Crystal & Symmetry & Theory & Remark & Electron effective mass [m_e] \\
\hline
MgTiS3 & P4mm & rev-vdW-DF2 & doubtful & 0.53 \\
RbBH8O7 & P-1 & DFT (LDA) & - & 2.24 \\